Relaxed structures from a DFT study of these cases:
- solid W(C14H25N2)2O2 (C14H25N2 has SMILES CC(=NC1CCCCC1)[N-]C1CCCCC1); molecular crystal, hypothetical packing copied from the Mo analogue
- gaseous W(C14H25N2)2O2 (C14H25N2 has SMILES CC(=NC1CCCCC1)[N-]C1CCCCC1); hypothetical packing copied from the Mo analogue

They can include metastable forms, forms that only their symmetry keeps from distorting, and reference structures, such as a clean host or a free molecule. Many lattices were held, and may come from another functional.

The crystal (W(C14H25N2)2O2), relaxed in rev-vdW-DF2 with the lattice free:
{"group": "Pna2_1", "cell": {"a": 11.392, "b": 11.562, "c": 21.491}, "sites": [["C", "4a", 0.0162, 0.2564, 0.8086], ["C", "4a", 0.0276, 0.6502, 0.2638], ["C", "4a", 0.031, 0.8069, 0.7383], ["C", "4a", 0.0321, 0.9851, 0.5028], ["C", "4a", 0.0352, 0.696, 0.1971], ["C", "4a", 0.0605, 0.8272, 0.8543], ["C", "4a", 0.0658, 0.9138, 0.4454], ["C", "4a", 0.0682, 0.8877, 0.7912], ["C", "4a", 0.0846, 0.2571, 0.6762], ["C", "4a", 0.0941, 0.4046, 0.5046], ["C", "4a", 0.0941, 0.6343, 0.8013], ["C", "4a", 0.1047, 0.6958, 0.7384], ["C", "4a", 0.1267, 0.1615, 0.72], ["C", "4a", 0.1281, 0.9801, 0.5526], ["C", "4a", 0.1312, 0.7146, 0.8546], ["C", "4a", 0.1338, 0.2055, 0.7871], ["C", "4a", 0.1367, 0.6269, 0.1043], ["C", "4a", 0.1517, 0.5771, 0.645], ["C", "4a", 0.1537, 0.4869, 0.4006], ["C", "4a", 0.1547, 0.3798, 0.4426], ["C", "4a", 0.1548, 0.5046, 0.5384], ["C", "4a", 0.1573, 0.6129, 0.4967], ["C", "4a", 0.1636, 0.7435, 0.0773], ["C", "4a", 0.1871, 0.9474, 0.4203], ["C", "4a", 0.2125, 0.5895, 0.433], ["C", "4a", 0.218, 0.4422, 0.971], ["C", "4a", 0.2187, 0.0777, 0.1558], ["C", "4a", 0.2469, 0.0195, 0.5259], ["H", "4a", 0.0009, 0.076, 0.9086], ["H", "4a", 0.0016, 0.4288, 0.4964], ["H", "4a", 0.002, 0.6065, 0.8075], ["H", "4a", 0.0121, 0.9657, 0.7914], ["H", "4a", 0.018, 0.0766, 0.4889], ["H", "4a", 0.0241, 0.2921, 0.8561], ["H", "4a", 0.0328, 0.1922, 0.3642], ["H", "4a", 0.0332, 0.4239, 0.7638], ["H", "4a", 0.0408, 0.8502, 0.6928], ["H", "4a", 0.0496, 0.814, 0.3113], ["H", "4a", 0.0516, 0.0468, 0.0223], ["H", "4a", 0.0615, 0.5096, 0.3898], ["H", "4a", 0.0624, 0.2172, 0.2436], ["H", "4a", 0.064, 0.0886, 0.7176], ["H", "4a", 0.0654, 0.6424, 0.4912], ["H", "4a", 0.0658, 0.8213, 0.4584], ["H", "4a", 0.0776, 0.2246, 0.628], ["H", "4a", 0.0908, 0.8853, 0.8917], ["H", "4a", 0.0925, 0.327, 0.5345], ["H", "4a", 0.0981, 0.7697, 0.1974], ["H", "4a", 0.105, 0.0346, 0.593], ["H", "4a", 0.112, 0.3062, 0.4192], ["H", "4a", 0.1141, 0.6166, 0.2782], ["H", "4a", 0.1218, 0.6695, 0.8997], ["H", "4a", 0.126, 0.8131, 0.1056], ["H", "4a", 0.1261, 0.7494, 0.03], ["H", "4a", 0.1327, 0.4704, 0.9519], ["H", "4a", 0.1374, 0.8906, 0.5702], ["H", "4a", 0.1478, 0.3298, 0.6753], ["H", "4a", 0.1489, 0.5553, 0.8015], ["H", "4a", 0.1592, 0.917, 0.7825], ["H", "4a", 0.1614, 0.1351, 0.8185], ["H", "4a", 0.1776, 0.0027, 0.133], ["H", "4a", 0.178, 0.1562, 0.1359], ["H", "4a", 0.1831, 0.0365, 0.4014], ["H", "4a", 0.1927, 0.0712, 0.9389], ["H", "4a", 0.1966, 0.468, 0.3557], ["H", "4a", 0.1969, 0.723, 0.7316], ["H", "4a", 0.1988, 0.0749, 0.2058], ["H", "4a", 0.2025, 0.2733, 0.7901], ["H", "4a", 0.2049, 0.6823, 0.5213], ["H", "4a", 0.2058, 0.3526, 0.9878], ["H", "4a", 0.2067, 0.668, 0.4038], ["H", "4a", 0.2118, 0.8906, 0.3811], ["H", "4a", 0.2121, 0.1264, 0.7049], ["H", "4a", 0.2255, 0.7354, 0.8494], ["H", "4a", 0.2349, 0.108, 0.5069], ["H", "4a", 0.2414, 0.2579, 0.5732], ["H", "4a", 0.2468, 0.3534, 0.4513], ["H", "4a", 0.247, 0.4784, 0.5475], ["N", "4a", 0.0722, 0.622, 0.6855], ["N", "4a", 0.0792, 0.6063, 0.156], ["N", "4a", 0.0969, 0.5327, 0.5966], ["N", "4a", 0.1649, 0.5261, 0.0752], ["O", "4a", 0.0949, 0.2913, 0.0837], ["O", "4a", 0.1768, 0.3812, 0.1964], ["W", "4a", 0.0808, 0.4092, 0.1345]]}

A free molecule (28 C, 50 H, 4 N, 2 O and 1 W atoms), relaxed in rev-vdW-DF2:
85
pbc="F F F"
H -3.966 0.785 -0.624
H -3.74 2.101 0.546
H -3.937 0.427 1.124
H 1.75 -3.566 -1.078
H 2.12 -3.436 0.663
H 3.259 -2.791 -0.536
H -0.058 -2.009 4.772
H -1.482 -2.723 5.549
H -0.172 4.775 -3.571
H -1.649 5.54 -4.188
H -2.117 -2.442 -5.473
H -1.93 -0.844 -4.73
H 5.825 0.454 4.1
H 4.587 1.563 3.478
H -1.564 -0.206 5.604
H -2.918 -0.886 4.689
H -2.549 -3.093 3.33
H -0.957 -3.865 3.367
H -1.435 3.166 -4.998
H -2.88 3.385 -3.999
H -2.811 5.102 -2.029
H -1.32 6.01 -1.734
H -2.063 -3.528 -3.233
H -3.34 -2.303 -3.277
H 0.272 -1.648 -5.577
H 0.116 -3.136 -4.63
H 3.536 -0.15 4.954
H 4.228 -1.45 3.971
H 5.787 -0.83 1.966
H 6.118 0.877 1.633
H -1.934 1.039 3.441
H -0.332 0.295 3.484
H 0.048 -1.924 2.149
H -1.302 -2.599 1.217
H -1.695 1.291 -3.346
H -0.192 2.193 -3.056
H -0.122 3.908 -1.101
H -1.563 4.116 -0.091
H -1.851 -0.663 -2.111
H -2.003 -2.145 -1.148
H 0.343 -0.278 -3.485
H 1.597 -1.522 -3.434
H 1.844 -1.076 3.343
H 2.166 0.64 3.014
H 4.404 -0.039 0.031
H 3.723 1.261 1.025
H -2.805 -0.847 2.088
H -2.826 2.551 -1.553
H 0.149 -2.965 -2.033
H 3.393 -1.736 1.541
O 1.495 1.607 -1.39
O 1.008 1.986 1.338
N -1.26 0.09 1.005
N -1.243 1.505 -0.67
N 0.507 -1.171 -0.989
N 1.852 -0.632 0.657
C -3.495 1.048 0.337
C 2.19 -2.922 -0.309
C -1.153 -2.134 4.676
C -1.276 4.752 -3.513
C -1.666 -1.913 -4.617
C 4.947 0.518 3.435
C -1.819 -0.755 4.682
C -1.463 -2.885 3.377
C -1.773 3.377 -3.97
C -1.707 5.034 -2.07
C -2.245 -2.438 -3.299
C -0.142 -2.06 -4.641
C 3.837 -0.415 3.926
C 5.341 0.183 1.994
C -1.412 0.067 3.455
C -1.046 -2.068 2.151
C -1.293 2.268 -3.028
C -1.226 3.929 -1.125
C -1.607 -1.74 -2.095
C 0.504 -1.369 -3.436
C 2.617 -0.367 3
C 4.125 0.232 1.064
C -1.708 -0.683 2.145
C -1.718 2.545 -1.58
C -0.078 -1.881 -2.108
C 3.004 -0.699 1.553
C -2.009 0.862 0.252
C 1.501 -1.59 -0.242
W 0.654 0.939 -0.014
